First-principles data

HSE06 on r2SCAN geometries run on amorphous InGaZnO4 (cooled at 270 K/ps), O atom (bonded to 2 In and 2 Ga; 3.82 Å from the defect) at interstitial H (charge -1; as a hydroxyl; nearest metals In at 2.6 Å, In at 2.7 Å, Ga at 2.8 Å, In at 2.8 Å and In at 3.0 Å) (remark: such values missed their lab check; a learned potential made the glass; metals trap two of the electrons, and in HSE06 such forms are almost never as stable as charge +1; includes a lasting rearrangement of the glass) finished: quadrupole coupling C_Q of ¹⁷O = 3.49 MHz